DFT results

Task: estimate the rev-vdW-DF2 result for the band of the antisymmetric Si-H stretch of SiH2 bonded to two Ge (one mode per cell) at the reacting site before the step SiH2* → SiH* + H* (bridging neighbouring atoms of two dimers in one row (Ge and Ge)) on 1 ML Ge/Si(001)-2×1, otherwise clean (2.4 nm² cell).
Answer: harmonic wavenumber 2097 cm-1

Task: estimate the PBEsol ΔSCF on r2SCAN+rVV10 geometries result for an O atom (in CHO; bonded to C, and to Si of the surface) of reacted CO (turned into CH2NO (with NH2 from the slab, on Si)) on (101)-oriented α-cristobalite SiO$_2$ with 4.9 × 10¹⁴ surface NH$_2$ groups/cm² (coverage 0.61 per nm²) (remark: not checked against measurements; one of several forms of this termination; the surface is metastable, as it has a lower form; other products may be lower).
Answer: O 1s BE shift (reference: O attached to C in CO vapor) -5.29 eV

Task: estimate the LAK on r2SCAN geometries result for an O atom (bonded to 3 In; 3.09 Å from the defect) at an O vacancy holding one H (charge +1; as H on metal; the missing O was bonded to 2 In, 1 Ga and 1 Zn; nearest metals Zn at 2.0 Å, In at 2.2 Å, In at 2.3 Å, Ga at 2.5 Å and In at 3.3 Å) in amorphous phase of In-Ga-Zn-O with 1:2:1 cation stoichiometry (remark: such values missed their lab check; a learned potential made the glass).
Answer: ¹⁷O C_Q 4.80 MHz

Task: estimate the harmonic transition-state theory on rev-vdW-DF2 result for the reaction Rh(Me-amd)(CO)2* → Rh(CH3NC(CH3)NCH2)(CO)2* + H* on Rh(111) precovered with 10.2 H per nm² (1.57 nm² cell, Me-amd: N,N'-dimethylacetamidinate) (remark: this method missed its lab check on clean surfaces' barriers; a ligand is bound by another atom than usual; may be too fast, as any rise to the separated fragments isn't counted).
Answer: log10(k$_f$/s⁻¹) at 200 °C 7.9, log10(k$_f$/s⁻¹) at 300 °C 9.1 and log10(k$_f$/s⁻¹) at 400 °C 10.0

Q: What does r²SCAN give for a S-on-O substitution ($\mathrm{S_{O}}$) in alpha-quartz GeO$_2$ in P3$_1$21 (net spin 1 μB at charge +1 and 0 μB at charge 0) (remark: the same atoms are lower as another defect; this method missed its lab check)?
A: The donor level (+1/0) above E$_v$ is 0.80 eV and the donor level (+1/0) below E$_c$ is 3.41 eV.

Q: What does LAK on r2SCAN geometries give for an O atom (bonded to 2 In and 2 Ga; 3.18 Å from the defect) at interstitial H (charge +1; as a hydroxyl; nearest metals Ga at 2.4 Å, In at 2.6 Å, In at 2.7 Å, In at 3.4 Å and In at 3.6 Å) in amorphous indium-gallium oxide (3:1 In:Ga) (remark: such values missed their lab check; a learned potential made the glass)?
A: The ¹⁷O C_Q is -3.20 MHz.

Task: estimate the harmonic transition-state theory on rev-vdW-DF2 result for the reaction Ti(N(CH3)2)2Cl2* → Ti(N(CH3)2)Cl2* + N(CH3)2* on Al-terminated γ-TiAl(110) precovered with 6.6 H per nm² (1.37 nm² cell) (remark: this method missed its lab check on clean surfaces' barriers; counts from the reactant's rearranged layer; may be too fast, as any rise to the separated fragments isn't counted).
Answer: log10(s$_r$) at 300 °C, with s$_r$ the reactive sticking coefficient without blocking by the layer 0.0

Q: What does HSE give for near-interface O vacancy in GeO$_2$/Ge(110) (0.3 Å into the amorphous GeO2 from interface 1, at a site bonded to 2 Ge) (remark: one site in one model; one charge is only metastable; the carrier is trapped on other atoms nearby; this method missed its lab check)?
A: The 0/-1 CTL with respect to the VBM of Ge is 2.51 eV, the depth of the (0/-1) transition level below the Ge conduction band edge is -1.85 eV, the defect level (0/-1) above E$_V$ of a-GeO$_2$ is 5.72 eV and the conduction band minimum of amorphous GeO$_2$ minus the (0/-1) charge transition level is -0.53 eV.

Task: estimate the r2SCAN+rVV10 result for TaCl$_5$ on clean GaAs(110) (coverage 0.74 per nm², intact).
Answer: d$_{min}$(Ta_ads-As_surf) 2.79 Å and largest Δd(Ta-Cl) on adsorption 0.146 Å

Task: estimate the DD-r2SCAN result for an O-on-As substitution ($\mathrm{O_{As}}$) in aluminum arsenide AlAs (net spin 0 μB at charge +1 and 1 μB at charge 0) (remark: such barriers missed their lab check, and real ones can be far lower).
Answer: classical barrier to hole trapping by the defect in charge state 0, from configuration-coordinate curves 0.58 eV and non-radiative hole-capture barrier by Marcus theory, starting from charge state 0 0.50 eV

Q: What does r2SCAN-D4/SMD//B3LYP-D4 give for breaking of the zirconium-oxygen (Zr-O) bond of the ZrO$_2$ model cluster Zr(OH)$_3$-OZr(OH)$_3$ by ethanedioic acid in water (3 further explicit waters, etchant at 1 mol/L, an alternative to the lowest path found, a path on which the metal first binds the new group) (remark: this method missed its lab check; the vibrations don't confirm a saddle; the metal has fewer neighbors than in many solids, so may react far more easily than its film; the metal may hold too few waters; ωB97M-V's barriers on metals are below measured ones; forms with a further bridge, which can be much lower, were left out)?
A: The Gibbs energy of activation at 25 °C taken as the largest increase from the reactants or any preceding minimum is 48.8 kJ/mol.

Q: What does HISS give for the vacancy–Hf complex ($\mathrm{V_{N}}$–$\mathrm{Hf_{Si}}$) in beta-Si$_3$N$_4$ (on the N site with 3 Si neighbours at a mean 1.73 Å, net spin 0 μB at charge -1 and 1 μB at charge -2, in a metastable form at charge -2) (remark: this method missed its lab check)?
A: The double acceptor level (−1/−2) above E$_v$ is 5.62 eV and the double acceptor level (−1/−2) below E$_c$ is 1.00 eV.

Q: What does r²SCAN give for hydrogen interstitial (H_i) in amorphous In-Sn oxide with In:Sn = 5:1 (charge -1, as a hydroxyl whose O is bonded to In at 2.06 Å, In at 2.14 Å, In at 2.16 Å, with the next O 1.31 Å from H) (remark: a learned potential made the glass; this method's wavenumbers just missed their lab check)?
A: The harmonic O-H stretching frequency is 1741 cm-1, the oxygen–hydrogen bond length is 1.084 Å and the net Bader charge of H is 0.64 e.

Q: What does rev-vdW-DF2 give for interstitial H beneath the N-terminated (10$\bar{1}$1) surface of ε-TaN (the most weakly bound atom of an adsorbed layer of 9.5 H atoms/nm² (8 per cell), with the others left on the surface, most stable site up to 2.15 Å deep)?
A: The lowest of three vibrational eigenfrequencies with only the H atom free to move is 1173 cm-1, the vibrational wavenumber of H in the frozen host (intermediate mode of three) is 1213 cm-1 and the highest of the three H normal-mode frequencies in a rigid host is 1523 cm-1.

Q: What does GGA-PBEsol give for the band of the bend of OH bonded to Al (mixed with the Al-O stretch of O bonded to two Al and Hf; one mode per cell) at the reacting site after the step O-H* + HfCl4 → O-HfCl3* + HCl on amorphous Al$_2$O$_3$ surface model (OH coverage = 7.2 nm⁻²) (1.1 nm² cell) (remark: not checked against measurements; one small patch, and a learned potential made the glass; other bonds also changed, which the equation doesn't show; the product may have lower forms; rough, from few k-points)?
A: The IR intensity per cell summed over both in-plane directions is 35 km/mol.

Task: estimate the r2SCAN ΔSCF result for a Zn atom (with a share of the trapped electrons; neighbours O at 1.88, 1.97 and 2.13 Å; nearest metal In at 2.50 Å; 1.91 Å from the defect) at an O vacancy with one H 3.4 Å away (charge -1; as H on metal; the missing O was bonded to 4 Zn; the metals nearest to the vacant site are In at 1.8 Å, Zn at 1.9 Å, Zn at 1.9 Å, Zn at 2.7 Å and Zn at 3.1 Å) in amorphous In-Zn oxide (In:Zn = 1:3) (remark: not checked against measurements; a learned potential made the glass; it may ionize in a larger cell; metals trap two of the electrons, and in HSE06 such forms are almost never as stable as charge +1; without the cell's charged background, about 0.2 eV higher per unit of positive charge).
Answer: Zn 2p binding energy relative to the average for zinc in the defect-free film 0.07 eV

Q: What does r2SCAN ΔSCF on r2SCAN+rVV10 geometries give for a Cl atom (bonded to Al; accepting an H bond from O; one of 3 alike) of intact adsorbed AlCl3 on AlN(0001), with OH on three in four of the top Al atoms and H2O on the rest (coverage 1.00 per nm²) (remark: not checked against measurements; the slab has an unscreened polarization field; the surface is metastable, as it has a lower form; a bond of the surface opens)?
A: The Cl 2p3/2 BE shift (reference: Cl attached to Al in AlCl$_3$ vapor) is -3.80 eV, the Cl 2p3/2 binding-energy shift excluding final-state relaxation, relative to Cl bound to Al in gaseous AlCl$_3$ is -2.54 eV and the final-state component ΔE$_{final}$ of the Cl 2p3/2 shift from Cl bonded to Al in AlCl$_3$ gas is -1.26 eV.

Q: What does ωB97M-V//ωB97X-D3(BJ) give for gaseous Mo(N(CH3)2)Br3?
A: The spin multiplicity of the ground state is 3.

Q: What does r²SCAN give for Sn at the coincidence interface of Ru(0001) with N-terminated TiN(111) (most stable site, one solute atom per 1.01 nm², matched at 16:13 surface cells, rotated by 13.9°, TiN strained by 0.3% and 0.3%) (remark: an idealized interface, with no sites tried inside the TiN)?
A: The smallest Sn-Ru spacing around the Sn solute is 2.73 Å, the smallest Sn-N spacing around the Sn solute is 3.57 Å, the Bader charge of the Sn solute is 0.59 e and the Voronoi polyhedral volume of the Sn solute atom is 14.9 Å³.

Task: estimate the LAK on r2SCAN geometries result for an O atom (bonded to 1 In and 3 Zn; to 1 In and 4 Zn without the defect; 3.96 Å from the defect) at an O vacancy (charge +2; the missing O was bonded to 1 Ga and 3 Zn; nearest metals Zn at 2.2 Å, Ga at 2.2 Å, Zn at 2.2 Å, Zn at 2.6 Å and Ga at 3.2 Å) in amorphous phase of In-Ga-Zn-O with 2:1:3 cation stoichiometry (remark: such values missed their lab check; a learned potential made the glass; includes a lasting rearrangement of the glass).
Answer: ¹⁷O C_Q 1.74 MHz

Task: estimate the optB86b-vdW on r2SCAN geometries result for substitutional Y ($\mathrm{Y_{Nb}}$) in Nb in Im$\bar{3}$m (remark: not checked against measurements).
Answer: dissolution energy of Y, referenced to bulk Y 1.44 eV

Task: estimate the harmonic transition-state theory on rev-vdW-DF2 result for splitting of Ir(CH$_2$CHCH$_2$)(CO)* into co-products Ir(CH$_2$CHCH$_2$)* and CO* on the (100) face of iridium (remark: this method missed its lab check on barriers).
Answer: log10(k$_f$/s⁻¹) at 200 °C 9.6, log10(k$_f$/s⁻¹) at 300 °C 10.3, log10(k$_f$/s⁻¹) at 400 °C 10.8 and log10 k$_b$ (s⁻¹ per site, unit coverages) at 300 °C 9.5

Q: What does rev-vdW-DF2 give for the reaction AlH3(N(CH3)3)* → AlH3* + N(CH3)3* on Al/Ir-terminated IrAl(110) precovered with 15.6 Ir per nm² (1.02 nm² cell) (remark: this method missed its lab check on clean surfaces' barriers; no saddle, and the path may rise further)?
A: The energy of the highest point on the proposed path relative to the gas-phase reactant is -2.18 eV.

Task: estimate the r²SCAN result for an O atom (bonded to 1 In, 1 Ga and 1 Zn at 1.86 to 2.11 Å) in amorphous phase of In-Ga-Zn-O with 1:4:1 cation stoichiometry (defect-free, quenched sample 8) (remark: such values missed their lab check; a learned potential made the glass).
Answer: ¹⁷O C_Q 4.15 MHz and electric field gradient asymmetry parameter 0.33

Task: estimate the r2SCAN on HSE06 geometries result for a Cr-on-Ti substitution ($\mathrm{Cr_{Ti}}$) in antiferrodistortive SrTiO$_3$ (charge +1, spin 1/2, about C1 symmetry, nucleus: Sr with 12 O at 2.65 to 2.95 Å, 3.31 Å from the atom with the most spin) (remark: some of the distortion may be the host's own; the isotropic part lacks core polarization).
Answer: a$_{iso}$(⁸⁷Sr) -0.69 MHz and b(⁸⁷Sr) (hyperfine convention A∥ = a + 2b) -0.13 MHz

Q: What does r2SCAN+rVV10 give for orthorhombic antipolar ZrO$_2$ (space group No. 61, Pbca) containing magnesium on 6.25% of its cation sites and charge-balancing oxygen vacancies on 3.12% of its O sites (clamped to the polar phase's (111) plane at -2% biaxial strain, in its own lowest orientation, one quasi-random Zr30Mg2O62 cell)?
A: The average AIM (Bader) charge of Mg is 1.77 e, the average AIM (Bader) charge of Zr is 2.68 e and the average AIM (Bader) charge of O is -1.35 e.

Q: What does HSE give for the Mg–C complex ($\mathrm{Mg_{Ga}}$–$\mathrm{C_{O}}$) in beta-Ga$_2$O$_3$ (charge 0, spin 1/2, on the O site with 3 Ga at a mean 1.91 Å and the Ga site with 6 O at a mean 2.00 Å, about C1 symmetry, nucleus: O with 3 Ga at 1.82 to 2.00 Å, 2.74 Å from the atom with the most spin)?
A: The ¹⁷O A-tensor eigenvalue of smallest magnitude is -17.3 MHz, the oxygen-17 hyperfine interaction tensor eigenvalue with the middle absolute value is -17.7 MHz, the oxygen-17 hyperfine interaction tensor eigenvalue farthest from zero is -31.0 MHz and the core spin-polarisation contribution to A$_{iso}$(¹⁷O) is 3.16 MHz.

Q: What does PBEsol with a finer k-mesh on r2SCAN+rVV10 geometries give for a shorted metal-insulator-metal capacitor with IrAl(110) electrodes and a wurtzite ZnO(0001) dielectric (8 cation planes thick, CsCl-type IrAl strained to fit the film, abrupt single-domain model) (remark: the same calculation in r2SCAN+rVV10 missed its lab check; the electrode is strained by up to 6.5%; an electrode reconstructed; a band edge is near the Fermi level in r2SCAN+rVV10, so carriers may spill into the film; includes any change in the interface's bonding)?
A: The change in electron Schottky barrier height on polarization reversal (P away from minus toward the electrode) is -0.29 eV.

Q: What does HSE give for a P-on-O substitution ($\mathrm{P_{O}}$) in monoclinic HfO$_2$ in P2$_1$/c (threefold O site, charge -1, P relaxed off the site)?
A: The on-site force constant of P along the softest direction is 9.7 eV/Å², the intermediate principal value of the onsite force-constant tensor Φ$_{ii}$ of the phosphorus atom is 12.4 eV/Å² and the largest eigenvalue of the on-site force-constant matrix of P is 31.9 eV/Å².

Task: estimate the HSE result for Mg on Ga's site with added H near the interface of Si3N4 on the polar faces of GaN (0.9 Å into the GaN from interface 1, the Ga face, (0001), of GaN against Si3N4) (remark: one site in one model; its depth differs with its charge; not checked against measurements).
Answer: energy of reaction for passivation, with the atomic chemical potential fixed by H$_2$ molecules and E$_F$ at the centre of the GaN band gap (negative if energy is released) -1.84 eV

Task: estimate the r2SCAN+rVV10 result for a vanadium-on-Mo substitution in hexagonal MoTe$_2$.
Answer: number of singly occupied orbitals in the 0 charge state 1, number of singly occupied orbitals in the -1 charge state 0.0 and local magnetic moment on the V atom in charge state 0, within its PAW sphere 0.64 μ_B

Task: estimate the harmonic transition-state theory on r2SCAN+rVV10//rev-vdW-DF2 result for the reaction SiH4* → SiH3* + H* on Ru(0001) precovered with 3.1 Me-amd per nm² (1.59 nm² cell, Me-amd: N,N'-dimethylacetamidinate) (remark: the same calculation in rev-vdW-DF2 missed its lab check on clean surfaces' barriers; an adsorbed state may be short-lived; it may split as it lands).
Answer: log10(k$_f$/s⁻¹) at 200 °C 12.9, log10(k$_f$/s⁻¹) at 300 °C 12.9 and log10(k$_f$/s⁻¹) at 400 °C 12.9